When a Ta–Y defect pair (Ta_Hf–Y_Hf) in monoclinic HfO2 (in its lowest form at each charge) is calculated with DD-r2SCAN (remark: not checked against measurements), the Ω_rel at q = 0 is 3.2 Å3, the strain derivative of the formation energy in charge state 0 under tensile biaxial strain in the (001) plane is -57 meV/% and the ∂E_form/∂ε for [100] uniaxial loading with free lateral relaxation, tensile strain positive, charge 0 is -20 meV/%.

When an Al–Mg defect pair (Al_Si–Mg_Si) in beta-Si3N4 (in its lowest form at each charge) is calculated with HSE06 (remark: the pair may not be bound; not checked against measurements), the trace of the relaxation volume tensor for q = -2, EF at the VBM is 14.7 Å3 and the Ω_rel for q = -2 with EF at the conduction-band minimum is 10.3 Å3.

When a Ta–H defect pair (Ta_Zr–H_i) in monoclinic ZrO2 in No. 14 (in its lowest form at each charge) is calculated with DD-r2SCAN (remark: not checked against measurements), the trace of the relaxation volume tensor for q = -1, EF at the VBM is 0.8 Å3 and the Ω_rel for q = -1 with EF at the conduction-band minimum is 0.5 Å3.

When N migration by the interstitial mechanism in Os in P63/mmc (at the highest saddle for diffusion along [001], N next to 3 Os) is calculated with r²SCAN (remark: rough, from a coarse k-mesh), the defect relaxation volume is 10.2 Å3.